{"compound": "half-Heusler MnNiSb", "space_group": "F-43m", "method": "r2SCAN", "heat of formation [eV/atom]": -0.4}